Computed values

Task: estimate the HSE06 ΔSCF on r²SCAN+rVV10 geometries result for a Cl atom (bonded to Hf; Cl-Hf 2.34 Å; one of 2 alike) of intact adsorbed HfCl4 on amorphous SiO2 bearing 2.1 trimethylsiloxy (OSiMe3) groups and 2.1 OH per nm² (coverage 0.69 per nm²) (remark: not checked against measurements; one small patch, and a learned potential made the glass; the surface is metastable, as it has a lower form).
Answer: Cl 2p3/2 core-electron binding energy shift (ΔCEBE) relative to Cl bound to Hf in an isolated HfCl4 molecule -2.52 eV

Task: estimate the PBEsol ΔSCF on r²SCAN+rVV10 geometries result for a Cl atom (bonded to Hf, and to Hf of the surface; one of 2 alike) of intact adsorbed HfCl4 on bare monoclinic HfO2(001) (coverage 0.95 per nm²) (remark: not checked against measurements; the surface is metastable, as it has a lower form; partly dissociated, with a bond stretched by over 18%; a bond of the surface opens).
Answer: Cl 2p3/2 core-electron binding energy shift (ΔCEBE) relative to Cl bound to Hf in an isolated HfCl4 molecule -1.90 eV

Task: estimate the HSE06 ΔSCF on r²SCAN+rVV10 geometries result for a Cl atom (bonded to Ti) of intact adsorbed TiCl4 on clean monoclinic ZrO2(-111) surface (coverage 0.75 per nm²) (remark: not checked against measurements).
Answer: Cl 2p3/2 core-electron binding energy shift (ΔCEBE) relative to Cl bound to Ti in an isolated TiCl4 molecule -1.82 eV